Computed values

Zr₃S₂Te₂Se₂ (space group P1), P1 order with 60% unlike pairs; r²SCAN+D3(BJ); heat of formation: -1.49 eV per atom
beta-Ag₃VO₄; r²SCAN+rVV10; computed energy gap: 0.77 eV
Co₂PtCu (space group P4mm), on the lattice of Co2NiCu; HSE06; magnetization M: 0.99 μB per atom
C₂₀H₁₃Br₂P (space group P1̄); r²SCAN+D4 (remark: doubtful: it includes the strain energy of another functional's geometry); heat of formation: -0.01 eV per atom
Pd₄Ni (space group I4/mmm); EAM (force field); bulk modulus K: 179 GPa
PbSnTeSe (space group Pmm2), -1% uniaxial strain along [100]; GGA-PBEsol; E_strain: 0.482 meV/atom; axial stress under uniaxial loading (tensile positive): -0.429 GPa
ScPt₂Hg (space group P4/mmm); GGA-PBEsol; heat of formation: -0.72 eV per atom
In2AsP (space group Imm2); LDA (remark: doubtful: it includes the strain energy of another functional's geometry); ΔE relative to the P4/nmm configuration: 1.479 meV/atom
ZrNbMnFe (space group F4̄3m); GGA-PBEsol; C44: 51.62 GPa; VRH Poisson's ratio: 0.335; polycrystalline longitudinal sound velocity: 6.030 km/s; isotropic aggregate VS: 3.006 km/s; θD from the mean sound velocity: 411.3 K
K₂Ti₄O₉ (space group C2/m), at 16 GPa; r²SCAN+D3(BJ) (remark: doubtful); hole effective mass mh* harmonically averaged over directions: 4.228 m₀
PbCd3Se2S2 (space group P1), P1 order with 50% unlike pairs; SevenNet-l3i5 (machine-learned potential); E_rel (reference: Cm ordering, 64% unlike pairs): 12.25 meV/atom
HfZrSi2C4 (space group P3m1); LDA (remark: doubtful: it includes the strain energy of another functional's geometry); heat of formation: -0.07 eV per atom
AlInSi₂O₆ (space group P312); MACE-MPA-0+D3(BJ) (machine-learned potential) (remark: doubtful: the cell is unstable against strain in DFT); arithmetic mean of the Voigt and Reuss shear moduli: 21.78 GPa; VRH-averaged elastic modulus E: 56.91 GPa; C11: 234.1 GPa; C12: 90.62 GPa; C13: 4.80 GPa; C33: 23.25 GPa
Cu₂ZnGeTe₄ (space group Ama2); r²SCAN; theoretical density: 5.918 g/cm^3; average nearest-neighbour interatomic distance: 2.577 Å; unit-cell parameter a: 8.521 Å; b-axis length: 8.526 Å; c: 11.98 Å [experiment: Cu2ZnGeTe4 (stannite, I-42m): density = 6.067 g/cm³ (300 K, X-ray)]
Ge₂SeTe, 2D form; HSE06; computed direct gap Eg,dir: 1.008 eV
FeGaAl (space group I4mm), at 4 GPa; WC; average volume per atom: 12.4 Å3/atom